First-principles data

formula, symmetry, system, method, calculated bandgap energy [eV]
Sc2HfIn3(110) surface, #123, 4.5 Å slab, HSE, 0.00
HfTi2C2, #166, -, HSE, 0.00